Task: estimate the PBEsol result for Sr4BiTe2Br (space group I4/mmm) (remark: without LO-TO splitting).
Answer: highest zone-center phonon frequency 130 cm-1

Q: What does r2SCAN give for copper trifluoride (CuF3) (space group R-3c, no. 167)?
A: The calculated band gap is 0.00 eV.